DFT results

| Formula | Symmetry | Case | Method | Result |
|---|---|---|---|---|
| Ga6 Ni5 Ru1 | Cmmm, #65 | recoil-free γ-ray resonance absorption by ruthenium-99 | r²SCAN | chemical isomer shift of Ru relative to ruthenium metal -0.51 mm/s; electric quadrupole interaction parameter eQV_zz for ruthenium -0.11 mm/s; electric field gradient V_zz at Ru -1.47 ×10²¹ V/m²; EFG asymmetry parameter η at the Ru site 0.72 |
| Ca2 Ir1 Ru1 Si2 | P-4m2, #115 | recoil-free γ-ray resonance absorption by ruthenium-99 | r²SCAN | chemical isomer shift of Ru relative to ruthenium metal -0.36 mm/s; electric quadrupole interaction parameter eQV_zz for ruthenium 0.37 mm/s; electric field gradient V_zz at Ru 4.83 ×10²¹ V/m²; EFG asymmetry parameter η at the Ru site 0.00 |
| Rh6 Ru1 V3 | P21/m, #11 | recoil-free γ-ray resonance absorption by ruthenium-99 | r²SCAN | chemical isomer shift of Ru relative to ruthenium metal 0.02 mm/s; electric quadrupole interaction parameter eQV_zz for ruthenium -0.22 mm/s; electric field gradient V_zz at Ru -2.89 ×10²¹ V/m²; EFG asymmetry parameter η at the Ru site 0.67 |
| Sr2Ru2As2N | C2/m | 99Ru Mössbauer spectrum | r²SCAN | chemical isomer shift of Ru relative to ruthenium metal -0.34 mm/s; electric quadrupole interaction parameter eQV_zz for ruthenium 0.18 mm/s; electric field gradient V_zz at Ru 2.36 ×10²¹ V/m²; EFG asymmetry parameter η at the Ru site 0.65 |
| Sc3Ru2Cu | Cmmm | 99Ru Mössbauer spectrum | r²SCAN | chemical isomer shift of Ru relative to ruthenium metal -0.08 mm/s; electric quadrupole interaction parameter eQV_zz for ruthenium -0.35 mm/s; electric field gradient V_zz at Ru -4.46 ×10²¹ V/m²; EFG asymmetry parameter η at the Ru site 0.52 |
| Y2RuIrAl | Imm2 | 99Ru Mössbauer spectrum | r²SCAN | chemical isomer shift of Ru relative to ruthenium metal -0.02 mm/s; electric quadrupole interaction parameter eQV_zz for ruthenium -1.22 mm/s; electric field gradient V_zz at Ru -15.8 ×10²¹ V/m²; EFG asymmetry parameter η at the Ru site 0.29 |
| ScCoRuP2 | I-4m2 | 99Ru Mössbauer spectrum | r²SCAN | chemical isomer shift of Ru relative to ruthenium metal -0.32 mm/s; electric quadrupole interaction parameter eQV_zz for ruthenium 0.01 mm/s; electric field gradient V_zz at Ru 0.129 ×10²¹ V/m²; EFG asymmetry parameter η at the Ru site 0.00 |
| Ru2ZrGa | Fm-3m | 99Ru Mössbauer spectrum | r²SCAN | chemical isomer shift of Ru relative to ruthenium metal -0.44 mm/s; electric quadrupole interaction parameter eQV_zz for ruthenium 0.00 mm/s |
| Ru2TiIn | P4/mmm | 99Ru Mössbauer spectrum | r²SCAN | chemical isomer shift of Ru relative to ruthenium metal -0.36 mm/s; electric quadrupole interaction parameter eQV_zz for ruthenium -0.18 mm/s; electric field gradient V_zz at Ru -2.34 ×10²¹ V/m²; EFG asymmetry parameter η at the Ru site 0.00 |
| La6RuIr2Pt | R3 | 99Ru Mössbauer spectrum | r²SCAN | chemical isomer shift of Ru relative to ruthenium metal 0.19 mm/s; electric quadrupole interaction parameter eQV_zz for ruthenium -0.35 mm/s; electric field gradient V_zz at Ru -4.54 ×10²¹ V/m²; EFG asymmetry parameter η at the Ru site 0.00 |
| Ca1 Cl8 Na2 Ru1 | P2/m, #10 | recoil-free γ-ray resonance absorption by ruthenium-99 | r2SCAN+rVV10 | chemical isomer shift of Ru relative to ruthenium metal -0.41 mm/s; electric quadrupole interaction parameter eQV_zz for ruthenium 1.41 mm/s; electric field gradient V_zz at Ru 18.2 ×10²¹ V/m²; EFG asymmetry parameter η at the Ru site 0.06 |
| Ca3 Na1 O6 Ru1 | R-3c, #167 | recoil-free γ-ray resonance absorption by ruthenium-99 | r²SCAN | chemical isomer shift of Ru relative to ruthenium metal 0.09 mm/s; electric quadrupole interaction parameter eQV_zz for ruthenium 0.06 mm/s; electric field gradient V_zz at Ru 0.84 ×10²¹ V/m²; EFG asymmetry parameter η at the Ru site 0.00 |
| O5 Rb4 Ru1 | C2, #5 | recoil-free γ-ray resonance absorption by ruthenium-99 | r²SCAN | chemical isomer shift of Ru relative to ruthenium metal 0.37 mm/s; electric quadrupole interaction parameter eQV_zz for ruthenium -2.02 mm/s; electric field gradient V_zz at Ru -26.1 ×10²¹ V/m²; EFG asymmetry parameter η at the Ru site 0.28 |
| Au1 Hf3 Ru2 | P4/mmm, #123 | recoil-free γ-ray resonance absorption by ruthenium-99 | r²SCAN | chemical isomer shift of Ru relative to ruthenium metal -0.04 mm/s; electric quadrupole interaction parameter eQV_zz for ruthenium 0.02 mm/s; electric field gradient V_zz at Ru 0.29 ×10²¹ V/m²; EFG asymmetry parameter η at the Ru site 0.00 |
| Cr1 Ru1 V2 | P4/mmm, #123 | recoil-free γ-ray resonance absorption by ruthenium-99 | r²SCAN | chemical isomer shift of Ru relative to ruthenium metal 0.13 mm/s; electric quadrupole interaction parameter eQV_zz for ruthenium -0.11 mm/s; electric field gradient V_zz at Ru -1.38 ×10²¹ V/m²; EFG asymmetry parameter η at the Ru site 0.00 |
| Ga1 Ru1 Y1 | Pnma, #62 | recoil-free γ-ray resonance absorption by ruthenium-99 | r²SCAN | chemical isomer shift of Ru relative to ruthenium metal -0.27 mm/s; electric quadrupole interaction parameter eQV_zz for ruthenium 0.52 mm/s; electric field gradient V_zz at Ru 6.70 ×10²¹ V/m²; EFG asymmetry parameter η at the Ru site 0.09 |